{"compound": "CdClF", "space_group": "R-3m", "method": "r2SCAN+rVV10", "nearest-neighbour bond length d(Cd–F) [Å]": 2.30, "nearest-neighbour bond length d(Cd–Cl) [Å]": 2.61}